First-principles data

PBE run on Al4Ni9Nb3 in Pm-3m finished: bulk modulus = 174 GPa
r2SCAN+U run on CrMnCoO4 in Imma finished: volume = 10 Å³ per atom
r²SCAN run on Cr2S2Br in Pnma finished: magnetic moment = 1.4 μB per atom
r²SCAN run on Ni4LaB in P6/mmm finished: formation energy = -0.4 eV per atom
r²SCAN run on Co2NiBe5 in P4/mmm finished: bulk modulus = 183 GPa
r²SCAN run on SnAgLa in P63mc, (0001) slab finished: surface energy = 1.1 J/m²
PBE run on LuB2C2 in P4/mbm finished: density = 7.49 g/cm³, energy above competing phases = 40 meV/atom, cohesive energy = 6.87 eV/atom, states at Fermi level = 0.16 per eV per atom
r²SCAN run on Ni2Co5P in Cmcm finished: magnetic moment = 1.1 μB per atom
r²SCAN run on TlF3 (thallium trifluoride) in Pnma finished: density = 8.66 g/cm³, energy above competing phases = -223 meV/atom, cohesive energy = 3.19 eV/atom; vs expt.: density = 8.65 g/cm³ (orthorhombic)
PBEsol run on WCdBa2O6 in I4/m finished: magnetic moment = 0.0 μB per atom
r²SCAN run on RuLaBa2O6 in P1 finished: magnetic moment = 0.0 μB per atom
DD-RSH-CAM with spin-orbit coupling run on AlGaGe2Te2 in P21/m finished: calculated excess of the least direct gap over the band gap by DD-RSH-CAM = 0.00 eV
r²SCAN run on Sr2LiBrO6 in Fm-3m finished: density = 5.14 g/cm³, cohesive energy = 3.96 eV/atom
r²SCAN run on Ga5Ba2KSi in P-6m2 finished: volume = 28 Å³ per atom
r²SCAN run on Ba(NH2)2 (barium amide) in C2/m finished: magnetic moment = 0.0 μB per atom
r²SCAN run on molybdomenite (lead selenite) finished: formation energy = -1.1 eV per atom; vs expt.: formation enthalpy = -127.3 kcal/mol (298 K)
r2SCAN+rVV10 run on Pb4NdSb4 in P3m1 finished: density = 8.22 g/cm³, energy above competing phases = 47 meV/atom, states at Fermi level = 0.34 per eV per atom
r²SCAN run on Ba2MnFeO5 in Cc finished: formation energy = -2.4 eV per atom
r²SCAN run on Cr4Zr3Ge4 in I4/mmm finished: volume = 17 Å³ per atom
r²SCAN run on zinc-blende cuprous chloride in F-43m finished: density = 4.28 g/cm³, energy above competing phases = 53 meV/atom, cohesive energy = 3.15 eV/atom; vs expt.: density = 4139 kg/m³, cohesive energy = 3.16 eV per atom (heats of formation)
r²SCAN run on KPb3Se4 in Pm-3m finished: density = 6.98 g/cm³, energy above competing phases = 96 meV/atom, cohesive energy = 3.12 eV/atom, states at Fermi level = 0.64 per eV per atom
r2SCAN+U+rVV10 run on Mo2OBr4 in C2/m finished: calculated least direct gap = 2.44 eV
r2SCANh run on LuCa2SbO6 in R3 finished: volume = 13 Å³ per atom
r²SCAN run on AgTlTe in Pnma finished: density = 8.54 g/cm³, energy above competing phases = -15 meV/atom, cohesive energy = 2.67 eV/atom
r²SCAN run on AlBeB2 in P6mm finished: magnetic moment = 0.0 μB per atom
HSE06 run on Mn2O3 in Cc finished: band gap by HSE06 = 1.50 eV; vs expt.: Mn2O3 (ζ, perovskite, P-1): band gap = 0.45 eV (direct)
r²SCAN run on AuCuF6 in R-3 finished: largest atomic moment = 0.96 μB, magnetisation = 0.00 T
HSE06 run on Ag3SeF in R3 finished: calculated band gap = 1.2 eV
G0W0 with the Bethe-Salpeter equation (from r2SCAN) run on HfNa2S3 in C2/m finished: energy of the lowest direct exciton by G0W0 and the Bethe-Salpeter equation = 3.42 eV, calculated binding energy of the exciton that the optical gap counts = 0.32 eV
r2SCAN+D4 run on AgPaSe3 in R-3 finished: volume = 27 Å³ per atom
r2SCAN+rVV10 run on GaHg2CuTe4 in I-42m finished: magnetic moment = 0.0 μB per atom
r2SCAN+rVV10 run on K2UO4 (potassium uranate) in I4/mmm finished: shear modulus = 31 GPa, Young's modulus = 81 GPa